compound & space group & case & method & remark & result \\
\hline
LaAuOS & Cmme & - & HSE06 hybrid DFT & - & theoretical smallest direct gap 1.711 eV \\
TaTiCo₃Cu & R3m & - & EAM (force field) & - & bulk modulus 172 GPa \\
Ti3Cu & Pm-3m & on the lattice of Zr3Cu & optB88-vdW & - & density of states within about 0.2 eV of the Fermi level 2.080 states/eV per atom; mean Fermi velocity 1.486 10⁵ m/s; largest spin moment on one atom 0.000 μB \\
HfTiVTe6 & P3m1 & -0.8% biaxial strain in the (0001) plane & HSE06+D3(BJ) & - & largest spin moment on one atom 1.698 μB \\
RuPtP & F4̄3m & biaxial ε∥ = +1%, (110) plane & r2SCAN meta-GGA & - & volume 14.6 Å³/atom \\
CaInSbSe & R3m & - & SevenNet-l3i5 (machine-learned potential) & without LO-TO splitting & top optical phonon 190 cm-1 \\
MnZnS₂ & P3m1 & (0001)-layered antiferromagnetic order & HSE06 hybrid DFT & - & largest spin moment on one atom 4.484 μB \\
RuFeP2 & P21/m & +1% biaxial strain in the (001) plane & r2SCAN meta-GGA & - & density of states within about 0.2 eV of the Fermi level 0.352 states/eV per atom; spin polarisation near the Fermi level -18.69 %; largest spin moment on one atom 0.624 μB \\